First-principles data

We ran r²SCAN + T-matrix and Boltzmann transport on Sb on Si's site in 4H-SiC in P63mc (4H polytype, hexagonal (h) Si site, charge +1, no free-carrier scattering, 1e20 defects/cm³, 300 K, relaxation-time approximation) (remark: this method missed its lab check on dopants that give free carriers; the defect's scattering is probably a little low) and found that its phonon frequency (below which 50% of the heat is carried) is 2.6 THz and its phonon mean free path (below which 50% of the heat is carried) is 1100 nm.